Task: estimate the PET-OMat-S (machine-learned potential) result for PbSi3Ge8 (space group P1).
Answer: E_form 0.09 eV per atom

Task: estimate the BEEF-vdW result for In2NP (space group P3m1).
Answer: E_form 0.11 eV per atom

Q: What does RPA@r²SCAN give for ordered InP0.5Sb0.5 (space group C2/m) (remark: doubtful: it includes the strain energy of another functional's geometry)?
A: The E_form is -0.03 eV per atom.

Q: What does PET-OMat-S (machine-learned potential) give for Sr4BrCl3I4 (space group P1) (remark: doubtful: it includes the strain energy of another functional's geometry)?
A: The E_form is -2.18 eV per atom.

Q: What does HSE06 hybrid DFT give for Sc2Ge (space group P4/nmm)?
A: The E_form is -0.79 eV per atom.

Q: What does PET-OMat-S+D3(BJ) (machine-learned potential) give for TaKSe2 (space group P-6m2)?
A: The E_form is -0.96 eV per atom.

Task: estimate the HSE06 hybrid DFT result for CoTa4P (space group I422).
Answer: E_form -0.57 eV per atom

Q: What does OFR2 give for TiZrHfSe6 (space group Cm) (remark: doubtful: it includes the strain energy of another functional's geometry)?
A: The E_form is -1.37 eV per atom.

Task: estimate the TM result for Al3Cu2Mg (space group P4/mmm) (remark: doubtful: it includes the strain energy of another functional's geometry).
Answer: E_form -0.10 eV per atom

Task: estimate the vdW-DF2 result for Cu2AgZn (space group P4mm).
Answer: E_form 0.02 eV per atom

Task: estimate the HSE06 hybrid DFT result for Al3BP3Sb (space group P3m1).
Answer: E_form -0.19 eV per atom

Q: What does r2SCAN meta-GGA give for InYAg2I6 (space group R3)?
A: The E_form is -0.98 eV per atom.